When Co2GdBaO5 (P4/mmm) is calculated with r2SCAN, the magnetization M is 0.00 μB/atom.

We ran r2SCAN on cubic perovskite MoBaO3 and found that its magnetization M is 0.00 μB/atom.

As measured, Fe0.625Ni0.375 (alloy) has a saturation moment per atom of 1.914 μB (2 K, mean moment, mainly fcc). We ran r2SCAN on Ni3Fe5 (Cmmm) and found that its magnetization M is 2.06 μB/atom.

When UYSe4 (C2/m) is calculated with r²SCAN+rVV10, the magnetization M is 0.00 μB/atom.

We ran r²SCAN+U on Ni5O8 (C2/m) and found that its magnetization M is 0.00 μB/atom.

We ran r²SCAN+U on VCaO3 (P-1) and found that its magnetization M is 0.00 μB/atom.

When PuCu2Br8 (C2/m) is calculated with r²SCAN+rVV10, the magnetization M is 0.36 μB/atom.

As measured, Cr4KO8 (I4/m) has a saturation moment per atom of 0.68 μB. We ran r²SCAN+U on hollandite-type Cr4KO8 and found that its magnetization M is 0.69 μB/atom.

When Y3N2 (R-3m) is calculated with r²SCAN+rVV10, the magnetization M is 0.03 μB/atom.

When MnLiI4 (P2/m) is calculated with r²SCAN+U+rVV10, the magnetization M is 0.67 μB/atom.

We ran r2SCAN on charge-disproportionated FeCaO3 and found that its magnetization M is 0.00 μB/atom.

We ran r2SCAN on AgPtF6 (P-1) and found that its magnetization M is 0.12 μB/atom.